First-principles data

Calculations on the gas-phase dissociative ionization e⁻ + Ir(hfac)(CO) → Ir(hfac)⁺ + CO + 2 e⁻ (hfac: hexafluoroacetylacetonato) with B2GP-PLYP-D3(BJ)//ωB97X-D3(BJ) (remark: not checked against measurements) yield a thermochemical threshold energy at 0 K of 11.18 eV.
With DFT (r2SCAN), we obtain for fcc Rh Σ5 (310)[001] symmetric tilt grain boundary with Ni segregant (replacing Rh, 1.09 solute atoms per nm²) (remark: the functionals differ on the solute's moment) a magnetic moment of the Ni solute of 0.68 μB.
Calculations on the bcc W(110) / 6 atomic planes of Ta-terminated anti-CdI2-type Ta2N(0001) / bcc W(110) junction (listed from the bottom up, matched at 9:8:9 surface cells, strained by up to 2.1%, close-packed rows parallel) with DFT (r2SCAN) (remark: an idealized interface) yield an interlayer spacing (between the Ta2N and the upper W) of 2.35 Å, a shortest N-W distance (between the Ta2N and the upper W) of 3.73 Å and a shortest Ta-W distance (between the Ta2N and the upper W) of 2.75 Å.
Calculations on the gas-phase electron-impact dissociative ionization BeI + e⁻ → I⁺ + Be + 2e⁻ with ωB97M-V//ωB97X-D3(BJ) (remark: not checked against measurements) yield a thermochemical threshold energy at 0 K of 12.45 eV.
Calculations on Co on Al's site in θ-CuAl2 (I4/mcm) with DFT (PBEsol) (remark: it may have changed its form; not checked against measurements) yield a change in formation energy at -2% biaxial strain in the (001) plane of -92 meV.
Calculations on CHCOH(ads) → CCOH(ads) + H(ads) on the Ir(211) surface with r2SCAN+rVV10//rev-vdW-DF2 (remark: not checked against measurements) yield a reaction energy (each species adsorbed separately) of -0.22 eV.
Calculations on VOCl3 adsorbed on hydroxylated α-Al2O3(0001), with 15.3 bridging OH per nm² (coverage 0.73 per nm², intact) with HSE06-D3//r2SCAN+rVV10 (remark: not checked against measurements) yield an adsorption energy (negative if bound) of -0.62 eV.
Calculations on gaseous TaHF (name: fluorohydridotantalum) with PBE0-D3(BJ)//ωB97X-D3(BJ) (remark: the doublet is spin-contaminated, so the true gap may differ much; a ground state's spin is unsure) yield an electronic energy of the doublet relative to the quartet of 0.24 eV.